Calculated properties

In experiments on Ca2Al2O5 (phase not stated), the formation enthalpy is -707 kcal/mol (298 K). According to DFT (LDA), Ca2Al2O5 [Ima2] (remark: doubtful: it includes the strain energy of another functional's geometry) has a formation enthalpy of -3.5 eV atom⁻¹.
According to DFT (r2SCAN), Ni2Os2Y4SiGe7 [Cm] has a formation enthalpy of -0.6 eV atom⁻¹.
According to hybrid DFT (HSE06), GaTi2C [R-3m] (remark: doubtful: it includes the strain energy of another functional's geometry) has a formation enthalpy of -0.9 eV atom⁻¹.
According to DFT (LDA), CdZn4S2Te3 [R3m] (remark: doubtful: it includes the strain energy of another functional's geometry) has a formation enthalpy of -0.5 eV atom⁻¹.
At the optB88-vdW level, Sr3VPO8 [R3m] (remark: doubtful: it includes the strain energy of another functional's geometry) shows a formation enthalpy of -3.2 eV atom⁻¹.
At the hybrid DFT (HSE06) level, Pb2HgSnSe4 [P2/m] (remark: doubtful: it includes the strain energy of another functional's geometry) shows a formation enthalpy of -0.4 eV atom⁻¹.
According to r2SCAN+rVV10, Sc4ZrTaCo6 [I4/mmm] has a formation enthalpy of -0.3 eV atom⁻¹.
According to DFT (r2SCAN), Sn3Ag2SiAs6 [P1] has a formation enthalpy of 0.0 eV atom⁻¹.
In experiments on Ni3P (I-4), the formation enthalpy is -50.2 kcal/mol (298 K). According to PET-OMat-S (machine-learned potential), Ni3P [Cmcm] has a formation enthalpy of -0.4 eV atom⁻¹.
At the SevenNet-l3i5 (machine-learned potential) level, Hf2ZrRu9C3 [P-3m1] shows a formation enthalpy of -0.4 eV atom⁻¹.
According to SevenNet-l3i5 (machine-learned potential), Cr3B2 [P4/mbm] has a formation enthalpy of -0.5 eV atom⁻¹.
At the DFT-PBEsol level, Cd5ZnS4Se2 [Pmm2] shows a formation enthalpy of -0.6 eV atom⁻¹.
According to DFT-PBEsol, Cr6FeCoB4 [Amm2] has a formation enthalpy of -0.4 eV atom⁻¹.
According to hybrid DFT (HSE06), ScYAs [P4/nmm] (remark: doubtful: it includes the strain energy of another functional's geometry) has a formation enthalpy of -1.2 eV atom⁻¹.
According to DFT (r2SCAN), AlYCO [R-3m] has a formation enthalpy of -1.9 eV atom⁻¹.
At the BEEF-vdW level, Y8Ge3Se5 [R-3m] (remark: doubtful: it includes the strain energy of another functional's geometry) shows a formation enthalpy of -1.5 eV atom⁻¹.
At the PET-OMat-S (machine-learned potential) level, Mg2Ge2PSb3 [C2] shows a formation enthalpy of -0.1 eV atom⁻¹.
At the PET-MAD-S 1.6 (machine-learned potential) level, InPd4BiSb2 [Imm2] shows a formation enthalpy of -0.4 eV atom⁻¹.
At the DFT-PBEsol level, ZnCd5Se6 [P31m] shows a formation enthalpy of -0.6 eV atom⁻¹.
At the DFT (r2SCAN) level, IrRuLa4 [Cmmm] shows a formation enthalpy of -0.5 eV atom⁻¹.
According to hybrid DFT (HSE06), Sb4Te3 [R-3m] (remark: doubtful: it includes the strain energy of another functional's geometry) has a formation enthalpy of -0.1 eV atom⁻¹.
According to SevenNet-l3i5 (machine-learned potential), Li2BrI [I-42d] has a formation enthalpy of -1.5 eV atom⁻¹.
According to DFT-PBEsol, Y5S6 [C2/m] has a formation enthalpy of -2.2 eV atom⁻¹.
According to PET-OMat-S (machine-learned potential), IrRu3 [P-6m2] has a formation enthalpy of 0.0 eV atom⁻¹.
At the BEEF-vdW level, Ca3Sr3As4P2 [P-62m] (remark: doubtful: it includes the strain energy of another functional's geometry) shows a formation enthalpy of -1.1 eV atom⁻¹.
According to RPA@r2SCAN, W2NbB6 [R-3m] has a formation enthalpy of -0.3 eV atom⁻¹.
At the DFT (r2SCAN) level, GaAlIn6Ba [P4mm] shows a formation enthalpy of -0.2 eV atom⁻¹.
At the r2SCAN+rVV10 level, La5PSe4 [I4/mmm] shows a formation enthalpy of -2.2 eV atom⁻¹.
When Al2O3 (α, R-3c) is measured, the formation enthalpy is -1675.7 kJ/mol, or -3.4735 eV/atom. According to WC, alumina [P21/c] (remark: doubtful: it includes the strain energy of another functional's geometry) has a formation enthalpy of -3.0 eV atom⁻¹.
At the OFR2 level, Al5Co4Fe [P4/mmm] (remark: doubtful: it includes the strain energy of another functional's geometry) shows a formation enthalpy of -0.6 eV atom⁻¹.
According to vdW-DF-cx, Mg7Sn [I4/mmm] (remark: doubtful: it includes the strain energy of another functional's geometry) has a formation enthalpy of -0.1 eV atom⁻¹.
At the SevenNet-l3i5 (machine-learned potential) level, Nb2WVS8 [Pmm2] (remark: doubtful: it includes the strain energy of another functional's geometry) shows a formation enthalpy of -0.9 eV atom⁻¹.